When Ti in Im3̄m is calculated with PBEsol, the electronic density of states near the Fermi level (within about 0.2 eV) is 2.142 states/eV per atom and the average Fermi velocity is 3.136 10⁵ m/s.

We ran r²SCAN+rVV10 on MnSbS₃ in R3̄ (remark: doubtful: it includes the strain energy of another functional's geometry) and found that its E_f is -0.54 eV atom⁻¹.

We ran PET-OMat-S (machine-learned potential) on PtCoCuAl in P4mm and found that its wavenumber of the lowest-lying optical phonon at the Brillouin zone centre (negative if imaginary) is 132.1 cm⁻¹.

We ran PET-OMat-S (machine-learned potential) on Pb₂ScTaS₆ in C2/m (+0.5% uniaxial strain along [100]) and found that its cell volume per atom is 23.2 Å³ per atom.